DFT results

Crystal  Symmetry  Method  ε$_{inf}$  Refr. index  Optical birefringence  Reflectance in the transparent region below the gap  Electronic polarisability [Å³ per formula unit]
Mg$_2$(BO$_3$)F  Pnma, #62  hybrid DFT (HSE06)  2.49  1.58  0.057  0.050  5.38